Simulation summary

Formula  Space group  Method  Computed VBM–CBM gap [eV]
ZnIn₂HfN₄  Pmn2₁  r²SCAN+rVV10  1.62
YTa₃O₉  P2₁/m  HSE06  4.93